Computed values

According to r2SCAN+rVV10, Fe5AgSe2 in P4/mmm has a ΔHf of 0.08 eV/atom. At the r²SCAN level, trigonal SrGeIrO6 in P312, #149 shows a ΔHf of -1.72 eV/atom.